Computed values

* MgCdZnTe2Se (C2, #5): LDA volume 29.0 Å³/atom